{"compound": "Na3Hg2In3Te8", "space_group": "P-4", "method": "SevenNet-l3i5 (machine-learned potential)", "remark": "without LO-TO splitting", "top zone-centre optical mode [cm-1]": 174}
{"compound": "VGe", "space_group": "P2_13", "system": "on the lattice of RuGe", "method": "HISS", "softest optical mode frequency at q = 0 (negative if unstable) [cm-1]": 116.5}
{"compound": "BaAl2PbO6", "space_group": "R-3", "method": "GGA-PBEsol", "directional harmonic mean hole mass ⟨1/m_h*⟩⁻¹ [m_0]": 1.599, "Voigt–Reuss–Hill shear modulus [GPa]": 48.95, "Young's modulus (Voigt–Reuss–Hill average) [GPa]": 126.8, "elastic stiffness c11 [GPa]": 234.0, "elastic stiffness c12 [GPa]": 78.92}
{"compound": "Zr2AgAl", "space_group": "P4/mmm", "method": "GGA-PBEsol", "bulk modulus B_0 [GPa]": 114}